When aqueous [RuF(OH)3(H2O)2] (octahedral, triplet) is calculated with ωB97M-V/SMD//B3LYP-D4 with no outer waters, the WBI of the Ru-F bond is 0.46, the lowest Ru–OH Wiberg bond index is 0.71, the greatest Wiberg bond index from Ru to a hydroxido ligand is 0.74, the smallest Ru–O(water) Wiberg bond index (WBI) is 0.24 and the highest Wiberg bond index (WBI) between Ru and a coordinated water molecule is 0.25.
We ran ωB97M-V/SMD//B3LYP-D4 with no outer waters on the aqueous species RuF2(OH)2(H2O)2⁻ (doublet state, octahedral geometry) and found that its WBI of the Ru-F bond is 0.40, its Wiberg index W_Ru–OH is 0.52 and its Ru–O(water) Wiberg bond order is 0.29.
We ran ωB97M-V/SMD//B3LYP-D4 with no outer waters on aqueous [RuF(OH)4(H2O)]⁻ (octahedral, triplet) and found that its WBI of the Ru-F bond is 0.43, its lowest Ru–OH Wiberg bond index is 0.55, its greatest Wiberg bond index from Ru to a hydroxido ligand is 0.68 and its Ru–O(water) Wiberg bond order is 0.24.